DFT results

compound, space group, system, method, remark, result
Si4C3Ge, "P-4m2, tetragonal", "neutral silicon antisite on the germanium site, relative to the pure elements, supercell of 32 atoms", r2SCAN+SOC, doubtful: it includes the strain energy of another functional's geometry, defect formation enthalpy ΔH_f -0.27 eV
ordered PbS0.8Se0.2(11-20) surface, "R-3m, rhombohedral", 6.3 Å thin film, PET-OMat-S (machine-learned potential), -, surface energy 0.52 J m⁻²
Li3As (lithium arsenide), "Fm-3m, cubic", "neutral arsenic vacancy, 64 atoms per supercell", r2SCAN meta-GGA, doubtful, cell spin magnetic moment 0.277 μ_B; max. atomic spin moment m_s 0.004 μ_B
ZnMn(110) surface, "Pm-3m, cubic", 10.4 Å thin film, DFT (PBEsol), -, ⟨d_NN⟩ 2.543 Å; distance between the top and bottom atomic planes of the slab 8.575 Å; shortest nearest-neighbor distance 2.531 Å